Simulation summary

Compound & Case & Theory & Remark & Stable charge with the Fermi level at the VBM of monoclinic HfO2 [e] & Stable charge with the Fermi level at the CBM of monoclinic HfO2 [e] \\
\hline
O vacancy near the monoclinic-HfO$_2$(001)/amorphous-SiO$_2$ interface & 0.7 Å into the monoclinic HfO2 from interface 1, at a site bonded to 2 Hf & DFT-HSE06 & one site in one model; shallow levels aren't counted & 2 & 0.00 \\